crystal	symmetry	case	functional	remark	result
GaN	-	substitutional Au impurity at the Ga site (AuGa), net spin 1 μB at charge -1 and 0 μB at charge -2	HSE06	from an extrapolated curve; such barriers missed their lab check, and real ones can be far lower	classical barrier for hole capture at charge state -2 (configuration-coordinate diagram) 1.85 eV
4H-SiC	-	complex of a vacant C site and a substitutional Cl impurity at the C site (VC–ClC), on the quasi-cubic site of C and the quasi-cubic site of C, net spin 0 μB at charge +3 and 1 μB at charge +2, in a metastable form at charge +3	HSE06	from an extrapolated curve; such barriers missed their lab check, and real ones can be far lower	classical electron trapping barrier from configuration-coordinate potential energy curves, defect charge +3 before capture 0.96 eV
monoclinic HfO2	P21/c	Zr on Hf's site next to a vacancy of O, on the O site with 3 Hf neighbours at a mean 2.08 Å, net spin 1 μB at charge +1 and 0 μB at charge 0, in a metastable form at charge 0	r2SCAN	such barriers missed their lab check, and real ones can be far lower	classical electron trapping barrier from configuration-coordinate potential energy curves, defect charge +1 before capture 0.04 eV; Marcus electron-capture barrier, q = +1 0.02 eV
beta-Si3N4	P63/m	interstitial Au, net spin 1 μB at charge -2 and 0 μB at charge -3	HSE06	one charge is never the lowest (negative U); such barriers missed their lab check, and real ones can be far lower	classical electron trapping barrier from configuration-coordinate potential energy curves, defect charge -2 before capture 0.03 eV; Marcus electron-capture barrier, q = -2 0.02 eV